monoclinic Mg5 Se2 Te3 (C2/m) by PBE -> calculated band gap 0.8 eV